Calculated properties

## monoclinic AgCNS, under uniaxial strain of -1.5% in the [100] direction
evGW0@r²SCAN results
calculated smallest direct gap: 4.226 eV